Compound, Space group, Functional, Lowest optical phonon at the zone centre (negative if imaginary) [cm⁻¹]
Rh5CuAl6, Cmmm, SevenNet-l3i5 (machine-learned potential), 82.17
MgIr2O6, Cmmm, MACE-MPA-0 (machine-learned potential), 87.53
Sb4N6O, Pnnm, PBEsol, -48.96
Ac2NOCl, P3m1, SevenNet-l3i5 (machine-learned potential), 66.88